Compound  Symmetry  Case  Functional  non-dissociative CO<sub>2</sub> adsorption energy with the RPBE functional [eV]
Ba2Pd3PtTl2In2  Pm  (11-2) surface  RPBE  -0.39
YbMo6S8  R-3  (11-20) surface  RPBE  -0.09
(10-11) Ba<sub>2</sub>Pd<sub>6</sub>Si surface  R-3m, no. 166  -  RPBE  -0.43
(001) MgV<sub>6</sub>Cu<sub>7</sub> surface  C2/m, no. 12  -  RPBE  -0.26
(010) KNiO surface  Fmmm, no. 69  -  RPBE  -0.80
(114) LaPd<sub>6</sub>Sn surface  P4/mmm, no. 123  -  RPBE  -0.70
(100) Sc<sub>3</sub>S<sub>4</sub> surface  I4/mmm, no. 139  -  RPBE  -0.10
(001) Na<sub>2</sub>PdPtIn surface  P2/m, no. 10  -  RPBE  -1.02
SmRh2Ge2  I4/mmm  (112) surface  RPBE  -0.65
(001) MgV<sub>10</sub>Cu<sub>7</sub> surface  Amm2, no. 38  -  RPBE  -0.84